Na2BrCl in P4/mmm / DFT (PBEsol) / calculated density 2.796 g/cm3 / mean nearest-neighbor separation 2.881 Å / average distance between Cl and its 6 nearest neighbours 2.883 Å / average distance between Br and its 6 nearest neighbours 2.883 Å
La3ScP4 in Pm-3m / DFT (PBEsol) / calculated density 4.895 g/cm3 / mean nearest-neighbor separation 2.917 Å / a 5.835 Å / average distance between La and its 6 nearest neighbours 2.917 Å / average distance between Sc and its 6 nearest neighbours 2.917 Å
TiNbMoAl in F-43m / DFT (PBEsol) / calculated density 6.841 g/cm3 / mean nearest-neighbor separation 2.750 Å / a 6.350 Å / ⟨d_NN⟩ (Al site, 8-fold coordination) 2.750 Å [expt.: TiNbMoAl (bcc, Im-3m): density = 6.5 g/cm³]
TaTiAl6 in Cmmm / DFT (PBEsol) / calculated density 5.201 g/cm3 / mean nearest-neighbor separation 2.696 Å / a 5.401 Å / b-axis lattice constant 8.549 Å / lattice constant c 5.403 Å / average distance between Ti and its 12 nearest neighbours 2.810 Å